* Zn8TeSe7 [F-43m], (110) surface, ending in Zn4Se4 over Zn4TeSe3, from the bulk band edges: HSE06 ionization energy 6.07 eV
* InGaN2 [Pmc21], (010) surface, ending in N over Ga, from the bulk band edges: HSE06 ionization energy 6.48 eV
* GaAlP2 [P-4m2], (100) surface, ending in GaP over AlP, from the bulk band edges: HSE06 ionization energy 6.03 eV
* cubic HfCa6O8(210) surface [No. 225], top layer O, then Ca4O2, from the bulk band edges: r2SCAN ionization energy 4.71 eV
* cubic RbCdF3 [Pm-3m], (100) surface, ending in CdF2 over RbF, from the bulk band edges: HSE06 ionization energy 7.44 eV
* hexagonal Y2O2S [P-3m1], (0001) surface, ending in O over Y, from the bulk band edges: r2SCAN ionization energy 5.53 eV
* Sr6GaN5 [P63/mcm], (10-11) surface, ending in GaN over Sr, from the bulk band edges: HSE06 ionization energy 3.10 eV
* Sr4Te3Se [P2/c], (121) surface, ending in Sr4Te3Se over Sr4Te3Se, from the bulk band edges: r²SCAN+rVV10 ionization energy 4.65 eV